compound & space group & system & method & remark & result \\
\hline
Te$_{2}$S$_{6}$ & P2$_{1}$/c & light: 450, lifetime: 1, gap: HSE06, bands: semilocal & AMSET (on r²SCAN's bands) & - & μ$_{e}$ in the photovoltaic cell 13.1 cm²/Vs; hole mobility in the cell 5.5 cm²/Vs \\
β-BiFeO$_{3}$ & Pnma & - & HSE06 & with spin-orbit coupling & energy relative to competing phases 73 meV/atom \\